Calculated properties

PBEsol+DMFT predicts that a sheet of NbSe2Cl2 (+2% in-plane uniaxial strain perpendicular to the shortest lattice vector) has a largest screened d-shell local moment in the paramagnetic phase of 0.022 μ_B and a maximum short-time (τ = 0) d-shell moment of 1.579 μ_B. PBEsol+DMFT predicts that MnPt5Zn4 (P4/mmm) has a largest screened d-shell local moment in the paramagnetic phase of 3.879 μ_B and a maximum short-time (τ = 0) d-shell moment of 3.986 μ_B. PBEsol+DMFT predicts that RuCu2O5 (I4mm, No. 107) ((001) in-plane biaxial strain of -2.4%, no out-of-plane cell relaxation) has a largest screened d-shell local moment in the paramagnetic phase of 0.818 μ_B and a maximum short-time (τ = 0) d-shell moment of 1.507 μ_B. PBEsol+DMFT predicts that Sr4Ni3Sb (Pmm2, No. 25) has a largest screened d-shell local moment in the paramagnetic phase of 0.122 μ_B, a maximum short-time (τ = 0) d-shell moment of 0.926 μ_B and a mass enhancement m*/m of 1.367. PBEsol+DMFT predicts that YRu2Hg3 (P6/mmm, No. 191) has a largest screened d-shell local moment in the paramagnetic phase of 0.419 μ_B, a maximum short-time (τ = 0) d-shell moment of 1.532 μ_B and a mass enhancement m*/m of 1.388. PBEsol+DMFT predicts that FeZrPb (Ima2) has a largest screened d-shell local moment in the paramagnetic phase of 0.469 μ_B, a maximum short-time (τ = 0) d-shell moment of 1.831 μ_B and a mass enhancement m*/m of 1.434. PBEsol+DMFT predicts that hexagonal Ni3N (uniaxially strained by -3% along [11-20]) has a largest screened d-shell local moment in the paramagnetic phase of 0.094 μ_B, a maximum short-time (τ = 0) d-shell moment of 1.072 μ_B and a mass enhancement m*/m of 1.537. PBEsol+DMFT predicts that CoPt3Ti3Al (C222, No. 21) (at the lattice parameters of CoAg3Ti3Al) has a largest screened d-shell local moment in the paramagnetic phase of 0.214 μ_B, a maximum short-time (τ = 0) d-shell moment of 1.610 μ_B and a mass enhancement m*/m of 1.232.